Simulation summary

With HSE06, we obtain for Al$_{\mathrm{Ga}}$–Be$_{\mathrm{Ga}}$ in gallium nitride (charge 0, spin 1/2, about Cs symmetry, nucleus: Be with 3 N at 1.71 Å, part of the defect, 2.68 Å from the atom with the most spin) a ⁹Be isotropic hyperfine interaction constant a of 1.21 MHz, a dipolar hyperfine coupling constant T of ⁹Be (A∥ = a$_{iso}$ + 2T) of -0.54 MHz, a ⁹Be quadrupole coupling constant of 2.10 MHz, an electric field gradient asymmetry parameter of 0.01, an integrated spin magnetization in the atom's Voronoi volume of 0.006 electrons and an integrated s spin density inside the atomic PAW sphere of -0.001 electrons. With DD-PBE0 on HSE06 geometries, we obtain for Be$_{\mathrm{Al}}$–Ti$_{\mathrm{Al}}$ in aluminum nitride (charge +1, spin 1/2, about Cs symmetry, nucleus: Be with 3 N at 1.70 to 1.78 Å, part of the defect, 2.56 Å from the atom with the most spin) a ⁹Be isotropic hyperfine interaction constant a of 1.77 MHz, a dipolar hyperfine coupling constant T of ⁹Be (A∥ = a$_{iso}$ + 2T) of -0.64 MHz, a ⁹Be quadrupole coupling constant of 1.95 MHz and an integrated spin magnetization in the atom's Voronoi volume of 0.010 electrons. Calculations on Be$_{\mathrm{C}}$–Mg$_{\mathrm{C}}$ in cubic diamond (carbon) (charge +1, spin 1/2, about Cs symmetry, nucleus: Be with 6 C at 1.64 to 1.88 Å and 1 Mg at 1.91 Å, part of the defect, 3.51 Å from the atom with the most spin) with HSE06 yield a ⁹Be isotropic hyperfine interaction constant a of 0.16 MHz, a dipolar hyperfine coupling constant T of ⁹Be (A∥ = a$_{iso}$ + 2T) of 0.27 MHz, a ⁹Be quadrupole coupling constant of 1.69 MHz, an electric field gradient asymmetry parameter of 0.14, an integrated spin magnetization in the atom's Voronoi volume of 0.002 electrons and a p-orbital spin population in the atom's PAW sphere of 0.002 electrons. With PBEsol on HSE06 geometries, we obtain for Be$_{\mathrm{B}}$–Be$_{\mathrm{B}}$ in h-boron nitride in P6$_3$/mmc (at the measured lattice, charge +1, spin 3/2, about C1 symmetry, nucleus: Be with 3 N at 1.54 to 1.58 Å, part of the defect, 1.58 Å from the atom with the most spin) a ⁹Be isotropic hyperfine interaction constant a of 1.32 MHz, a dipolar hyperfine coupling constant T of ⁹Be (A∥ = a$_{iso}$ + 2T) of -0.57 MHz, a ⁹Be quadrupole coupling constant of 2.30 MHz and an integrated spin magnetization in the atom's Voronoi volume of 0.021 electrons. With PBEsol on HSE06 geometries, we obtain for Be$_{\mathrm{Si}}$–Sc$_{\mathrm{Si}}$ in 4H-silicon carbide in P6$_3$mc (4H polytype, charge 0, spin 1/2, on the quasi-cubic site of Si and the quasi-cubic site of Si, about C1 symmetry, nucleus: Be with 4 C at 1.76 to 1.91 Å, part of the defect, 1.91 Å from the atom with the most spin) a ⁹Be isotropic hyperfine interaction constant a of -0.70 MHz, a dipolar hyperfine coupling constant T of ⁹Be (A∥ = a$_{iso}$ + 2T) of -1.44 MHz and an integrated spin magnetization in the atom's Voronoi volume of 0.100 electrons.